Task: estimate the DFT (LDA) result for N2NaNb (space group R-3m, #166).
Answer: computed bandgap 0.99 eV

Q: What does optB86b-vdW give for As2PbSn (space group R3m, #160) (remark: doubtful: the gap is so narrow that the bands may be crossed or inverted)?
A: The computed bandgap is 0.09 eV.

Q: What does HSE06@PBE give for ordered Li3P0.5As0.5 (space group P-6m2, #187)?
A: The computed bandgap is 1.28 eV.

Task: estimate the DFT-PBE result for HfNi3Sn3Ti2 (space group Imm2, #44) (-0.8% uniaxial strain along [001]).
Answer: computed bandgap 0.39 eV